{"compound": "Tm2Au2In", "space_group": "P42/mnm, #136", "method": "PBEsol", "bulk modulus K [GPa]": 95}
{"compound": "wurtzite GeC", "space_group": "P63mc", "system": "temperature: 300", "method": "Boltzmann equation in r2SCAN", "κ_l,avg at T = 300 K (r²SCAN) [W/mK]": 237.8, "r2SCAN BTE phonon thermal conductivity κ_ph in the direction of poorest heat conduction at 300 K [W/mK]": 230.22, "lattice thermal conductivity anisotropy ratio κ_max/κ_min at 300 K (BTE, r2SCAN)": 1.05, "average frequency-normalised phonon linewidth at 300 K (Boltzmann transport, r2SCAN) [%]": 0.06, "ratio of coherence conductivity κ_c to total lattice thermal conductivity κ_L at 300 K (BTE with the r2SCAN functional) [%]": 0.01}